the reaction SiH3CH3* → SiH2CH3* + H* on Si-terminated MnP-type RhSi(011) (axes b < a < c) precovered with 10.1 F per nm², 1.58 nm² cell
functional: r2SCAN+rVV10//rev-vdW-DF2
remark: the same calculation in rev-vdW-DF2 missed its lab check on clean surfaces' barriers; the surface itself rearranges; the layer rearranges into a lower form than its reference; the layer has a lower arrangement that the search missed; counts from the reactant's rearranged layer; may include a further rebuilding of the surface; the barrier may be too low, as DFT didn't follow the whole path
reaction barrier measured from the adsorbed reactant: 0.02 eV

the reaction SiH3SiHSiH3* → SiH3SiH* + SiH3* on Si-terminated Mo5Si3(110)
functional: rev-vdW-DF2
remark: this method missed its lab check
reaction barrier measured from the adsorbed reactant: 0.35 eV

reaction Al(N(CH3)2)3* → Al(N(CH3)2)2* + N(CH3)2* on Al-terminated RuAl(100) precovered with 3.1 N(CH3)2 per nm², in-plane cell area 1.61 nm²
functional: r2SCAN+rVV10//rev-vdW-DF2
remark: the same calculation in rev-vdW-DF2 missed its lab check on clean surfaces' barriers; the layer rearranges into a higher form than its reference, and a lower one may exist; the search may have missed a lower arrangement of the layer
reaction barrier measured from the adsorbed reactant: 0.97 eV
transition-state destabilisation relative to the clean surface, both energies referenced to the gas (positive = less stable): 0.53 eV

the reaction Si2H6* → SiH3SiH2* + H* on Ni-terminated δ-Ni2Si(100) (axes b < a < c) precovered with 5.7 CO per nm², 1.05 nm² cell
functional: optB88-vdW//rev-vdW-DF2
remark: the same calculation in rev-vdW-DF2 missed its lab check on clean surfaces' barriers; an adsorbate has partly split; it may split as it lands
reaction barrier measured from the adsorbed reactant: 0.18 eV

reaction SiH3Cl* → SiH3* + Cl* on Si-terminated TaSi2(10-12) precovered with 3.9 N(CH3)2 per nm², in-plane cell area 1.53 nm²
functional: optB88-vdW//rev-vdW-DF2
remark: the same calculation in rev-vdW-DF2 missed its lab check on clean surfaces' barriers; a pose with a barely broken bond is lower; an adsorbed state may be short-lived; the layer rearranges into a higher form than its reference, and a lower one may exist
reaction barrier measured from the adsorbed reactant: 1.11 eV

dissociation of adsorbed SiHOC(CH3)(CHC(CH3)(O)) into acac* and SiH* on Pt(111), acac: acetylacetonate
functional: RPBE//rev-vdW-DF2
reaction barrier measured from the adsorbed reactant: 0.68 eV

elementary step SiI2OCH(CH3)2* → CH3CH(CH3)O* + SiI2* on Ti5Si3(0001) with mixed Si/Ti termination
functional: optB88-vdW//rev-vdW-DF2
remark: the same calculation in rev-vdW-DF2 missed its lab check; the program warned about an electronic state; the saddle has no imaginary mode on a rigid slab
reaction barrier measured from the adsorbed reactant: 0.98 eV

elementary step CHCNH2* → CHCNH* + H* on the Al/Cu-terminated η2-CuAl(001) surface, with cell axes ordered b < c < a
functional: RPBE//rev-vdW-DF2
reaction barrier measured from the adsorbed reactant: 1.73 eV
Ea,app (from the gas-phase reactant): -0.23 eV

reaction Ir(C2H4)2(Cp)* → Ir(C2H4)(Cp)* + C2H4* on Ir(211) precovered with 7.7 CO per nm², in-plane cell area 1.82 nm²
functional: optB88-vdW//rev-vdW-DF2
remark: the same calculation in rev-vdW-DF2 missed its lab check on clean surfaces' barriers
reaction barrier measured from the adsorbed reactant: 0.02 eV

surface dissociation step Hf(NH)Cl2* + * → HfNCl2* + H* on Hf/N-terminated HfN(100)
functional: r2SCAN+rVV10//rev-vdW-DF2
remark: the same calculation in rev-vdW-DF2 missed its lab check; the barrier may be too low, as DFT didn't follow the whole path
reaction barrier measured from the adsorbed reactant: 1.02 eV

splitting of chemisorbed AlHF into adsorbed AlH and a fluorine adatom on Al-terminated Ni2Al3(10-11)
functional: RPBE//rev-vdW-DF2
reaction barrier measured from the adsorbed reactant: 0.39 eV

reaction SiH3N(CH3)2* → N(CH3)2* + SiH3* on Si-terminated PtSi(011) (axes b < a < c) precovered with 3.8 PF3 per nm², in-plane cell area 1.58 nm²
functional: rev-vdW-DF2
remark: this method missed its lab check on clean surfaces' barriers; the layer rearranges into a lower form than its reference; the barrier may be far too high, as the path may not begin at the reactant's lowest pose; counts from the reactant's rearranged layer; the top may be too high, as its layer is in a higher form than the reactant's
reaction barrier measured from the adsorbed reactant: 1.14 eV

reaction Al(iPr-amd)Cl* → AlCl* + iPr-amd* on Al/Cu-terminated θ-CuAl2(101), iPr-amd: N,N'-diisopropylacetamidinate
functional: r2SCAN+rVV10//rev-vdW-DF2
remark: the same calculation in rev-vdW-DF2 missed its lab check
reaction barrier measured from the adsorbed reactant: 1.50 eV

*CH3CH2OH → *CH3CH2O + *H on C6H6*-precovered Mo(110), 1.7 C6H6* nm⁻², in-plane cell area 1.75 nm²
functional: RPBE//rev-vdW-DF2
remark: the reactant is unbound in this method, so this means little
reaction barrier measured from the adsorbed reactant: 0.17 eV

adsorbed NH3 → adsorbed NH2 + adsorbed H on Ru(0001) bearing 1.9 Me-amd ligands per nm², 1.59 nm² cell, Me-amd: N,N'-dimethylacetamidinate
functional: r2SCAN+rVV10//rev-vdW-DF2
remark: the same calculation in rev-vdW-DF2 missed its lab check on clean surfaces' barriers
reaction barrier measured from the adsorbed reactant: 1.30 eV
reverse barrier referenced to the products adsorbed separately: 1.39 eV

the reaction Ti(N(CH3)2)2Cl2* → Ti(CH3NCH2)(N(CH3)2)Cl2* + H* on Al-terminated γ-TiAl(110) precovered with 3.7 CH3CH(CH2)CH3 per nm², 1.37 nm² cell
functional: RPBE//rev-vdW-DF2
remark: the surface itself rearranges; the barrier may be too high, as the path starts above the reactants' lowest state; the layer rearranges into a higher form than its reference, and a lower one may exist; may include a further rebuilding of the surface; the reactant is unbound in this method, so this means little
reaction barrier measured from the adsorbed reactant: 3.34 eV